Simulation summary

r²SCAN run on silver metasilicate (P212121) finished: D_calc = 6.01 g/cc, energy above the convex hull of competing phases = 13 meV per atom, cohesive energy = 4.73 eV/atom [measured: density = 6070 kg/m³ (orthorhombic)]
r2SCAN+rVV10 run on BaCu2SnSe4 (Ama2) finished: D_calc = 5.56 g/cc, energy above the convex hull of competing phases = 4 meV per atom, cohesive energy = 3.97 eV/atom [measured: density = 5.501 g/cm³ (orthorhombic, X-ray density)]
r²SCAN run on stannite CZGS finished: D_calc = 4.41 g/cc, energy above the convex hull of competing phases = -1 meV per atom, cohesive energy = 3.68 eV/atom [measured: density = 4.354 g/cm³ (stannite, 300 K, X-ray)]
r²SCAN run on Nb2Cr2C3 (R-3m) finished: D_calc = 6.86 g/cc, energy above the convex hull of competing phases = 41 meV per atom, cohesive energy = 6.43 eV/atom, electronic DOS g(E_F) = 0.27 per eV per atom
r²SCAN run on Ca3Al2P4 (C2/c) finished: D_calc = 2.48 g/cc, energy above the convex hull of competing phases = -35 meV per atom, cohesive energy = 4.20 eV/atom [measured: density = 2.474 g/cm³ (monoclinic, 200 K, calculated from X-ray cell)]
r2SCAN+rVV10 run on HfH2Te (R-3m) finished: D_calc = 8.76 g/cc, energy above the convex hull of competing phases = -43 meV per atom, cohesive energy = 4.09 eV/atom
r²SCAN run on Cu2CdSiTe2Se2 (Fmm2) finished: D_calc = 5.62 g/cc, energy above the convex hull of competing phases = 35 meV per atom, cohesive energy = 3.22 eV/atom
r2SCAN+rVV10 run on Sr2Au3As (Fmmm) finished: D_calc = 9.45 g/cc, energy above the convex hull of competing phases = 41 meV per atom, cohesive energy = 3.93 eV/atom, electronic DOS g(E_F) = 0.32 per eV per atom
r2SCAN+rVV10 run on CdInSbTe (Pmn21) finished: D_calc = 5.71 g/cc, energy above the convex hull of competing phases = 15 meV per atom, cohesive energy = 2.66 eV/atom
r2SCAN+U run on GeVO(PO4) (P21/c) finished: D_calc = 4.16 g/cc, energy above the convex hull of competing phases = 87 meV per atom
r²SCAN run on aurostibite (gold diantimonide) finished: D_calc = 9.55 g/cc, energy above the convex hull of competing phases = -45 meV per atom, cohesive energy = 2.87 eV/atom, electronic DOS g(E_F) = 0.43 per eV per atom [measured: density = 9.98 g/cm³ (aurostibite, synthetic)]
r²SCAN run on MgB12 (Fm-3m) finished: D_calc = 2.50 g/cc, energy above the convex hull of competing phases = 90 meV per atom, cohesive energy = 5.86 eV/atom [measured: MgB12 (phase not stated): density = 2.44 g/cm³ (pycnometry)]
r²SCAN run on PbCu2FeSe4 (I-42m) finished: D_calc = 6.12 g/cc, energy above the convex hull of competing phases = 86 meV per atom, cohesive energy = 3.50 eV/atom, electronic DOS g(E_F) = 0.23 per eV per atom
GGA-PBEsol run on In2AlN3 (Cmc21) finished: D_calc = 6.10 g/cc
r²SCAN run on Fe6CoGe (R-3m) finished: D_calc = 8.21 g/cc, energy above the convex hull of competing phases = 27 meV per atom, cohesive energy = 4.65 eV/atom, electronic DOS g(E_F) = 0.46 per eV per atom
r²SCAN run on CeRu3B2 (P6/mmm) finished: D_calc = 9.79 g/cc, energy above the convex hull of competing phases = -23 meV per atom, cohesive energy = 6.41 eV/atom, electronic DOS g(E_F) = 0.65 per eV per atom